Computed values

formula; space group; case; functional; remark; E_form [eV]
Ba2LaNbO6; I4/m; neutral La vacancy, 40-atom cell, from the pure elements; DFT-HSE06; doubtful: it includes the strain energy of another functional's geometry; 12.72
NbMoN2; Pmma; neutral Nb vacancy, 32-atom cell, from the pure elements; DFT-r2SCAN; -; 2.52
SrW2O6; C2/m; neutral oxygen vacancy (V_O) (site 1 of 2), vs. pure elements, 27 atoms/cell; optB88-vdW; doubtful: it includes the strain energy of another functional's geometry; 5.57
SrIn2SnO6; R3; neutral indium vacancy (V_In) (site 2 of 2), vs. pure elements, 40 atoms/cell; TM; doubtful: it includes the strain energy of another functional's geometry; 8.05
Mg2MnIr5B2; P4/mbm; neutral manganese-on-magnesium antisite defect (Mn_Mg), vs. pure elements, 40 atoms/cell; PET-OMat-S (machine-learned potential); not the ground state; 1.10
SrPt3P; Pm; neutral P vacancy, 30-atom cell, from the pure elements; DFT-PBEsol; -; 2.61
ZnBi2F12; -; neutral fluorine vacancy (V_F) (site 1 of 6) in a sheet, vs. pure elements, 30 atoms/cell; SevenNet-0+D3(BJ) (machine-learned potential); -; 1.41
La2RhSi3; P6/mmm; neutral rhodium vacancy (V_Rh), vs. pure elements, 24 atoms/cell; r²SCAN-L; doubtful: it includes the strain energy of another functional's geometry; 2.05
Ga4NPAs2; Amm2; neutral arsenic-on-gallium antisite defect (As_Ga) (next to 2 As and 2 P), vs. pure elements, 32 atoms/cell; DFT-PBEsol; -; 1.19
ScAgGa; P31m; neutral scandium-on-gallium antisite defect (Sc_Ga), vs. pure elements, 27 atoms/cell; DFT-HSE06; doubtful: it includes the strain energy of another functional's geometry; 0.52
Zr3Ta3Al2C4; P3m1; neutral aluminum-on-tantalum antisite defect (Al_Ta) (site 2 of 3), vs. pure elements, 36 atoms/cell; OFR2; doubtful: it includes the strain energy of another functional's geometry; 2.08
GeSi7C7Sn; Cm; neutral carbon vacancy (V_C) (site 5 of 7), vs. pure elements, 48 atoms/cell; PET-OMAD-S (machine-learned potential); -; 2.16
HfZr3S4Se4; P3m1; neutral Se vacancy (next to 1 Hf and 2 Zr), 36-atom cell, from the pure elements; r²SCAN+SOC; doubtful: it includes the strain energy of another functional's geometry; 3.15
double perovskite Ca2CoTeO6; -; neutral calcium-on-cobalt antisite defect (Ca_Co), vs. pure elements, 40 atoms/cell; DFT-PBEsol; -; -4.83
TiNbC; R3m; neutral titanium vacancy (V_Ti) (site 1 of 2), vs. pure elements, 24 atoms/cell; mBEEF; doubtful: it includes the strain energy of another functional's geometry; 4.05
V3GaN; Cmcm; neutral V vacancy (site 2 of 2), 30-atom cell, from the pure elements; r²SCAN+SOC; -; 2.01